Q: What does PBE0 give for a Ta_Hf-C_O pair in monoclinic HfO2 (remark: C_O–Ta_Hf(+7) may not be converged; the host may rearrange around C_O–Ta_Hf(+5); C_O–Ta_Hf(+5) may not be converged)?
A: The transition level above valence band (+7/+5) is 1.87 eV.